DFT results

When GeSe in P63/mmc (+2.4% biaxial strain in the (10-10) plane) is calculated with optB88-vdW, the average DOS within approximately ±0.2 eV of the Fermi level is 0.187 states/eV per atom and the mean Fermi velocity ⟨vF⟩ is 4.328 10⁵ m/s. We ran r2SCAN+rVV10 on titanium in R-3m and found that its average DOS within approximately ±0.2 eV of the Fermi level is 1.089 states/eV per atom and its mean Fermi velocity ⟨vF⟩ is 2.940 10⁵ m/s. When Co3Ni in R-3m (+3% (0001) biaxial strain) is calculated with r²SCAN, the average DOS within approximately ±0.2 eV of the Fermi level is 0.928 states/eV per atom, the mean Fermi velocity ⟨vF⟩ is 3.348 10⁵ m/s, the spin polarisation near the Fermi level is -72.00 % and the largest local magnetic moment (spin contribution) is 1.907 μB. We ran r2SCAN+rVV10 on Ba2CoNaN in P4/mmm and found that its average DOS within approximately ±0.2 eV of the Fermi level is 0.469 states/eV per atom. When V5RhZn2 in P-4m2 is calculated with r²SCAN, the average DOS within approximately ±0.2 eV of the Fermi level is 1.188 states/eV per atom. When Cu2CoAl3 in P4/mmm is calculated with LDA+SOC, the average DOS within approximately ±0.2 eV of the Fermi level is 0.411 states/eV per atom, the largest local magnetic moment (spin contribution) is 0.227 μB and the largest orbital moment magnitude on any atom is 0.011 μB. We ran GGA-PBEsol on Cs2NaVI6 in P-3m1 (strained +1.5% in shear between [1-100] and [0001]) (remark: doubtful: the average over energy may be far from the value at the Fermi level itself, and can even change the other way) and found that its average DOS within approximately ±0.2 eV of the Fermi level is 0.704 states/eV per atom. When MoCo4Al5 in P4/mmm is calculated with HSE03, the average DOS within approximately ±0.2 eV of the Fermi level is 0.333 states/eV per atom. When HfCoGe2 in P4/nmm is calculated with HSEsol, the average DOS within approximately ±0.2 eV of the Fermi level is 0.292 states/eV per atom. When Nb4SiC5 in R3m is calculated with LAK, the average DOS within approximately ±0.2 eV of the Fermi level is 0.593 states/eV per atom. When PbHg3Te4 in Amm2 is calculated with MS2, the average DOS within approximately ±0.2 eV of the Fermi level is 0.236 states/eV per atom. When Ti2NbAl5 in I4/mmm is calculated with GGA-PBEsol, the average DOS within approximately ±0.2 eV of the Fermi level is 0.626 states/eV per atom, the modulus of rigidity (Hill average) is 80.67 GPa, the VRH-averaged elastic modulus E is 199.4 GPa, the stiffness matrix element C11 is 194.2 GPa, the stiffness matrix element C12 is 100.3 GPa and the stiffness matrix element C13 is 85.01 GPa. When Ti3Rh2Cu2Al in Pmm2 is calculated with r²SCAN, the average DOS within approximately ±0.2 eV of the Fermi level is 0.786 states/eV per atom. We ran DFT-LDA on CaMgGa4 in P6/mmm (in the unit cell of SrMgGa4) and found that its average DOS within approximately ±0.2 eV of the Fermi level is 0.411 states/eV per atom. We ran r²SCAN on RhPt5 in Cmmm (in the unit cell of RhRu5) and found that its average DOS within approximately ±0.2 eV of the Fermi level is 1.534 states/eV per atom, its modulus of rigidity (Hill average) is 121.7 GPa, its VRH-averaged elastic modulus E is 335.4 GPa, its ν_VRH is 0.378, its polycrystalline longitudinal sound velocity is 5.307 km s⁻¹ and its polycrystalline shear wave velocity is 2.352 km s⁻¹. When Ba2Ag4Sn3P in P-4m2 is calculated with vdW-DF-cx, the average DOS within approximately ±0.2 eV of the Fermi level is 0.446 states/eV per atom. When PuOs2Ge2 in I4/mmm is calculated with DFT-LDA, the average DOS within approximately ±0.2 eV of the Fermi level is 2.139 states/eV per atom, the spin polarisation near the Fermi level is 75.09 % and the largest local magnetic moment (spin contribution) is 4.849 μB. We ran WC on Ba2Au4Zn3Ga in P-4m2 (+4.5% (001) biaxial strain) and found that its average DOS within approximately ±0.2 eV of the Fermi level is 0.383 states/eV per atom. We ran DFT-LDA on Au2ClF3 in C2 and found that its average DOS within approximately ±0.2 eV of the Fermi level is 0.324 states/eV per atom. When Sc3RuIr2Al3 in P-62m (in the unit cell of Sc3RuIr2Ga3) is calculated with vdW-DF-cx (remark: doubtful), the average DOS within approximately ±0.2 eV of the Fermi level is 0.773 states/eV per atom. We ran MS1 on CoFe7 in Fm-3m (in the unit cell of CoCu7) (remark: doubtful: the cells may be in different spin or electronic states, so their differences needn't come from the stated change) and found that its average DOS within approximately ±0.2 eV of the Fermi level is 1.028 states/eV per atom, its spin polarisation near the Fermi level is -74.83 % and its largest local magnetic moment (spin contribution) is 2.659 μB. When BaZrPd2Sb2 in P-3m1 (-3% (0001) biaxial strain) is calculated with GGA-PBEsol, the average DOS within approximately ±0.2 eV of the Fermi level is 0.516 states/eV per atom, the E(ε) − E(0) is 26.82 meV/atom and the average in-plane normal stress (+ tensile, − compressive) is -6.036 GPa. When V5Ru4Pt in P4/mmm (in the unit cell of V5Ru4Co) is calculated with GGA-PBEsol, the average DOS within approximately ±0.2 eV of the Fermi level is 1.589 states/eV per atom, the spin polarisation near the Fermi level is 13.30 % and the largest local magnetic moment (spin contribution) is 0.367 μB. When CrPb2 in P6222 is calculated with AM05, the average DOS within approximately ±0.2 eV of the Fermi level is 0.662 states/eV per atom, the spin polarisation near the Fermi level is 2.20 % and the largest local magnetic moment (spin contribution) is 3.861 μB. We ran DFT-LDA on Pt6InSb in P4/mmm and found that its average DOS within approximately ±0.2 eV of the Fermi level is 0.371 states/eV per atom. When PdAu in R-3m (+3% biaxial strain in the (11-20) plane) is calculated with WC, the average DOS within approximately ±0.2 eV of the Fermi level is 0.716 states/eV per atom and the mean Fermi velocity ⟨vF⟩ is 4.836 10⁵ m/s. We ran DFT-LDA on Ti2FeIr2PdAl2 in P-4m2 and found that its average DOS within approximately ±0.2 eV of the Fermi level is 0.538 states/eV per atom, its spin polarisation near the Fermi level is 16.43 % and its largest local magnetic moment (spin contribution) is 0.547 μB. We ran r²SCAN on Sc2NbSb in Ama2 and found that its average DOS within approximately ±0.2 eV of the Fermi level is 0.923 states/eV per atom. When InAu2Sb in P4/mmm is calculated with r²SCAN, the average DOS within approximately ±0.2 eV of the Fermi level is 0.370 states/eV per atom and the mean Fermi velocity ⟨vF⟩ is 11.14 10⁵ m/s. When W3C2 in Cmcm is calculated with DFT-LDA, the average DOS within approximately ±0.2 eV of the Fermi level is 0.328 states/eV per atom. When CdZr3S in Cmcm is calculated with HSE, the average DOS within approximately ±0.2 eV of the Fermi level is 0.634 states/eV per atom. We ran GGA-PBEsol on Pt3Au7 in Amm2 and found that its average DOS within approximately ±0.2 eV of the Fermi level is 0.489 states/eV per atom.